Simulation summary

Nb$_3$Mo (211) surface in Pm$\bar{3}$n; r2SCAN; surface energy 2.41 J/m2
Ta$_3$GaC (010) surface in Cmcm; r2SCAN; surface energy 2.56 J/m2
Ta$_4$Ga$_2$C (110) surface in Pbam; r2SCAN; surface energy 2.32 J/m2
YReB$_4$ (211) surface in Pbam; r2SCAN+rVV10; surface energy 2.60 J/m2
Nd$_2$Ni$_2$In (110) surface in P4/mbm, no spin; r2SCAN; surface energy 1.18 J/m2
EuPd$_3$B (100) surface in Pm$\bar{3}$m; r2SCAN+rVV10; surface energy 1.40 J/m2
LuRhGe in Pnma, (201) surface; r2SCAN+rVV10; surface energy 1.88 J/m2
ScFe$_2$BC (110) surface in Cmcm; r2SCAN; surface energy 2.57 J/m2
TaPd$_6$Zn (111) surface in P4/mmm; r2SCAN; surface energy 1.92 J/m2
Zn$_3$TeSe$_2$ (100) surface in Imm2; r2SCAN+rVV10; surface energy 0.49 J/m2
YMg11Ni in C2/m, (11-1) surface, no spin; r2SCAN; surface energy 0.78 J/m2
Ho$_2$Ir$_3$Ga$_9$ (100) surface in Cmcm; r2SCAN; surface energy 1.39 J/m2
K$_2$ZnSiTe$_4$ (201) surface in I$\bar{4}$2m; r2SCAN+rVV10; surface energy 0.40 J/m2
pyrochlore Y$_2$Hf$_2$O$_7$ (111) surface; r2SCAN; surface energy 1.07 J/m2
LaPO (11$\bar{1}$) surface in P2$_1$/m; r2SCAN; surface energy 0.59 J/m2
Sr15ZnCo8Nb8O48 in P1, (11-1) surface, no spin; r2SCAN+U; surface energy 1.32 J/m2
α-Sr$_2$Cu(BO$_3$)$_2$ (001) surface; r2SCAN+U; surface energy 0.79 J/m2
VCoSb in F-43m, (331) surface; r2SCAN; surface energy 1.39 J/m2
BiZr$_2$O$_2$ (105) surface in I4/mmm; r2SCAN+rVV10; surface energy 1.19 J/m2
Bi$_4$Sb$_3$Te (20$\bar{1}$) surface in Pm; r2SCAN+rVV10; surface energy 0.40 J/m2
Ni$_5$Al$_6$ (123) surface in Immm, no spin; r2SCAN; surface energy 1.73 J/m2
FeCo6Al5 in Cmmm, (112) surface; r2SCAN; surface energy 2.62 J/m2
Ca$_3$Au$_2$Bi$_2$ (112) surface in Immm; r2SCAN; surface energy 0.40 J/m2
stannite SnHgCu2Te4(001); r2SCAN+rVV10; surface energy 0.42 J/m2
CsSbI$_4$ (13$\bar{1}$) surface in C2/c; r2SCAN+rVV10; surface energy 0.16 J/m2
chalcopyrite ZnSiAs$_2$ (101) surface; r2SCAN; surface energy 0.85 J/m2
Na$_2$MgBr$_2$Cl$_2$ (110) surface in Cmmm; r2SCAN+rVV10; surface energy 0.31 J/m2
Ca$_{23}$Hf$_4$GeO$_{32}$ (001) surface in Cm; r2SCAN; surface energy 0.81 J/m2
SrNi$_4$Sn$_2$ (101) surface in I4/mcm, no spin; r2SCAN; surface energy 1.21 J/m2
La3MgN in Pm-3m, (100) surface; PBEsol; surface energy 0.78 J/m2
WNi6Zn in P4/mmm, (113) surface, no spin; r2SCAN; surface energy 2.49 J/m2
InSnBi (001) surface in Pnma; r2SCAN+rVV10; surface energy 0.49 J/m2